Calculated properties

compound, space group, case, method, remark, net moment [μB/atom]
Cl₄MgMn, #10, -, r2SCAN+rVV10+SOC, -, 0.83
Ba₂NiPdSb₂, #187, -, LDA, -, 0.00
TiCo5As, P4/mmm, -, r²SCAN, doubtful, 0.55
AgCoFeV, #47, -, PBEsol+SOC, doubtful, 0.23
Al₄CoPd₃Sr₂, #115, keeping the Sr₂CoPd₃Ga₄ lattice, PBEsol, -, 0.03
alpha-oxygen, #12, -, vdW-DF-cx, -, 1.00
Ba3Ni2O5, Cmmm, on the lattice of Sr3Ni2O5, BEEF-vdW, -, 0.04
CaSe₄V₂, #62, -, PBEsol, -, 0.57
BaCo₄O₈Sr, #147, uniaxial [0001] strain of +3%, HSE06, -, 0.00
Au₂V, #63, uniaxial [100] strain of -4.5%, HSE06, doubtful, 0.00
Al₂MnO₆Ti, #146, "biaxially strained by +1% in the (0001) plane, cell otherwise fixed", AM05, not the ground state, 0.50
HfS₂Se₂V, #164, keeping the HfTaS₂Se₂ lattice, rVV10, -, 0.17
FeZn₅, #65, keeping the FeNi₅ lattice, PBEsol, -, 0.23
BiFe₂O₈Sb, #71, -, HLE17, -, 0.00
americium oxybromide, -, "isolated sheet, biaxially strained in plane by +1.5%", LDA+U+SOC, -, 1.87
Co₂GaHf₂Pt₂Zn, #115, pressurized to 3 GPa, PBEsol, -, 0.27